{"formula": "Y3Sc3FeSb2", "sg": "Amm2, #38", "xc": "r2SCAN", "a [Å]": 4.072, "unit-cell parameter b [Å]": 13.63, "length of lattice vector c [Å]": 7.926, "density ρ [g cm⁻³]": 5.290, "avg. NN distance rNN [Å]": 2.885, "average distance between Sb and its 9 nearest neighbours [Å]": 3.152}
{"formula": "ruthenium(III) bromide", "sg": "P63/mcm, #193", "case": "neutral point defect Vac_{Ru}, in-plane strain: +1.2% biaxial, plane: (0001), cell size: 24 atoms, μ_Br at the Br-rich limit", "xc": "r2SCAN+rVV10", "remark": "doubtful: it includes the strain energy of another functional's geometry", "defect formation enthalpy ΔHf [eV]": -0.62}
{"formula": "CaC2-type barium peroxide", "case": "point defect Cl_{O}, with 25% chlorine", "xc": "LDA", "total magnetization of the cell [Bohr magnetons]": 1, "largest atomic spin magnetic moment [Bohr magnetons]": 0.417}
{"formula": "tricobalt tetraoxide", "sg": "I41/amd, #141", "case": "point defect In_{Co} (6-fold site), sublattice concentration 1/12", "xc": "SCAN", "largest atomic spin magnetic moment [Bohr magnetons]": 2.574}